* Pt2Ir3Mo [No. 12], constrained to the MoIr3Co2 lattice: DFT (PBEsol) ⟨dNN⟩ 2.607 angstrom, Pt-site bond length averaged over the 12 nearest neighbours 2.648 angstrom